DFT results

| crystal | symmetry | case | functional | remark | result |
|---|---|---|---|---|---|
| bare TiN(100) | - | reaction Sn(NMe2)4 → Sn(NMe2)3* + NMe2* (dissociative adsorption), 1.16 nm² cell | r2SCAN+rVV10 | - | change in the product's energy relative to the separated reactants on including ZPE -0.02 eV |
| Ti(OiPr)4 adsorbed on amorphous InGaZnO4 with 6.9 OH per nm² | - | coverage 0.43 per nm², intact | r2SCAN+rVV10 | partly dissociated, with a bond stretched by over 18%; one small patch, and a learned potential made the glass; the surface is metastable, as it has a lower form; a bond of the surface opens | minimum Ti-O distance between adsorbate Ti and surface O 1.88 Å; minimum O-Ga distance between adsorbate O and surface Ga 1.86 Å; minimum H-bond length, surface O-H···O (H···acceptor distance) 1.75 Å; largest change in d(Ti–O) from the free to the adsorbed molecule 0.346 Å; largest change in d(C–O) from the free to the adsorbed molecule 0.033 Å |
| 4H-SiC | P63mc | interstitial Ni, net spin 1 μB at charge +1 and 0 μB at charge 0 | HISS | - | ΔQ (+1/0) 1.26 amu^½ Å; max. atomic displacement, +1/0 0.12 Å |
| gas-phase reaction Mo(NEtMe)5 → Mo(NHMe)(NEtMe)4 + C2H4 | - | - | ωB97M(2)//PBE0-D3(BJ) | not checked against measurements | enthalpy of activation, ΔH‡, at T = 298 K for one step 263.7 kJ mol⁻¹ |
| amorphous In-Ga-Zn-O (In:Ga:Zn = 3:1:2) | - | O atom (neighbours Zn at 1.99 Å (which has 4 O), In at 2.10 Å (4 O), In at 2.13 Å (6 O), In at 2.54 Å (7 O); 3.53 Å from the defect) at an O vacancy (charge +1; the missing O was bonded to 3 In and 1 Ga; nearest metals In at 2.0 Å, In at 2.2 Å, In at 2.3 Å, Ga at 2.9 Å and Zn at 3.2 Å) | HSE06 on r2SCAN geometries | a learned potential made the glass; this form is never the stable one in HSE06 | spin-up minus spin-down s-electron count in the atomic PAW sphere 0.005 electrons; p-orbital spin population in the atom's PAW sphere 0.076 electrons |
| adsorbate-free Ru (0001) facet | - | Si atom (in CH3Cl2Si; bonded to C and 2 Cl, and to Ru of the surface) of reacted SiMeCl3 (split into CH3Cl2Si (on Ru) and Cl (on Ru)), coverage 0.99 per nm² | r2SCAN on r2SCAN+rVV10 geometries | other products may be lower | Bader charge on Si in the ground state 1.97 e; Bader charge of Si with the core hole (hole charge included) 1.11 e; ΔN_Bader of the adsorbate (core-hole state minus ground state, overestimates charge transfer) 1.13 |
| amorphous In-Ga-Zn-O (In:Ga:Zn = 3:1:1) | - | In atom (bonded to 6 O; 3.72 Å from the defect) at an O vacancy holding one H (charge +1; as H on metal; the missing O was bonded to 3 In; nearest metals In at 2.1 Å, In at 2.1 Å, In at 2.1 Å, Ga at 3.5 Å and In at 3.8 Å) | r²SCAN | not checked against measurements; a learned potential made the glass; without the cell's charged background, about 0.2 eV higher per unit of positive charge; with the core hole its sign may differ | initial-state In 1s binding energy relative to the average for indium in the defect-free film -0.15 eV; initial-state contribution to the In 1s binding energy shift, referenced to the same atom with no defect present 0.06 eV |
| adsorbate-free Co (0001) facet | - | Cl atom (bonded to Si, and to Co of the surface) of intact adsorbed SiMe3Cl, coverage 1.19 per nm² | PBEsol ΔSCF on r2SCAN+rVV10 geometries | its lab check passed, but had no case like this; at best metastable, as a reacted form is lower | Fermi-referenced Cl 2p3/2 XPS binding energy calibrated to a single measured peak 199.59 eV |
| unimolecular gas-phase decomposition of MgF(NH2) to MgF + NH2 | - | - | ωB97M-V//ωB97X-D3(BJ) | not checked against measurements | energy required to break the bond at T = 0 K 3.60 eV |
| gas-phase dissociation Zn(CH2Ph)Cl⁻ → Zn(CH2Ph)⁻ + Cl | - | - | ωB97M-V//ωB97X-D3(BJ) | not checked against measurements | fragmentation energy at 0 K 3.80 eV |
| w-aluminum nitride | - | point defect Sb_Al, charge -2, no free-carrier scattering, 1e20 defects/cm³ | PBEsol (partly with r2SCAN force constants) + T-matrix and Boltzmann transport | the same calculation in r2SCAN missed its lab check on dopants that give free carriers; from a small supercell, whose images affect the defect strongly | average inverse relaxation time for phonon-defect scattering at 2 THz (mass term only) 2.4 ns⁻¹; average inverse relaxation time for phonon-defect scattering at 3 THz (mass term only) 25 ns⁻¹; average inverse relaxation time for phonon-defect scattering at 4 THz (mass term only) 240 ns⁻¹; average inverse relaxation time for phonon-defect scattering at 6 THz (mass term only) 100 ns⁻¹; average inverse relaxation time for phonon-defect scattering at 8 THz (mass term only) 65 ns⁻¹; average inverse relaxation time for phonon-defect scattering at 12 THz (mass term only) 65 ns⁻¹ |
| 180° domain wall parallel to (10-10) in AgI (wurtzite, P6_3mc) | - | the zigzag inversion boundary IDB*, at +3% biaxial strain across the polar axis | r2SCAN+rVV10 | not checked against measurements; small changes of the gap are unreliable | calculated E_g (of a single domain, on the supercell's k-mesh) 1.82 eV; calculated E_g (with the walls, on the supercell's k-mesh) 1.79 eV; VBM position relative to the single-domain VBM -0.03 eV; conduction band edge relative to a single domain's -0.06 eV |
| diamond cubic Si | Fd-3m | In on Si's site next to interstitial Co, in its lowest form at each charge | DD-r2SCAN | - | defect relaxation volume for q = 0 13.7 Å^3; slope of the defect formation energy versus biaxial strain in the (001) plane (tensile positive) for charge state 0 -107 meV/%; dE_f/dε for uniaxial stress ∥ [110] (ε > 0 in tension, q = 0, min. over orientations) -64 meV/%; strain derivative of the defect formation energy for uniaxial stress along [110] (tensile strain positive), charge state 0, maximum over defect orientations -37 meV/% |
| monoclinic zirconium oxide | P21/c | point defect C_i, charge +4, C1 symmetry, atom: the defect's C, with 3 O and 3 Zr as neighbours | r²SCAN | the structure may be metastable in r2SCAN | on-site force constant along the stiffest axis (all other atoms fixed) 76.8 eV/Å²; intermediate principal value of the onsite force-constant tensor Φ_ii (all other atoms clamped) 66.2 eV/Å²; self-force constant along the softest principal axis with the rest of the lattice frozen 24.9 eV/Å² |
| P21/c monoclinic ZrO2 with cation-site Sc (6.25%) and anion-site F (3.12%) | - | stress-free, one quasi-random Zr30Sc2O62F2 cell | HSE | not checked against measurements | pseudocubic short-axis length 5.153 Å; second-longest pseudocubic lattice parameter 5.189 Å; max(a_pc, b_pc, c_pc) 5.324 Å |
| adsorbate-free W (110) facet | - | O atom (in CO; bonded to C, and to W of the surface) of the adsorbed product of the step Ru(dmbd)(CO)3 → Ru(dmbd)(CO)2* + CO* (dmbd = 2,3-dimethylbutadiene), coverage 0.88 per nm² | PBEsol ΔSCF on r2SCAN+rVV10 geometries | its lab check passed, but had no case like this; the product may have lower forms | Fermi-referenced O 1s XPS binding energy calibrated to a single measured peak 531.25 eV |